Computed values

formula	symmetry	theory	effective mass of holes at 10° to the ab-plane normal [mₑ]	hole effective mass at 15° from [110] [mₑ]	hole effective mass at 16° from [1−10] [mₑ]
LiGaMo2O8	P-1	r²SCAN	13	21	37